Computed values

We ran r²SCAN+rVV10, without spin-orbit coupling, averaged at 300 K, over all directions on Cd2TeSe (space group P-4m2) and found that its ⟨m_h*⟩ is 0.60 m_e.